HSE06 with spin-orbit coupling where it matters, at 300 K run on OsSbSe [P21/c] finished: hole density-of-states effective mass (HSE06) = 1.41 mₑ
HSE06 with spin-orbit coupling where it matters, at 300 K run on CuGa2AsS2 [I-4m2] finished: hole density-of-states effective mass (HSE06) = 0.76 mₑ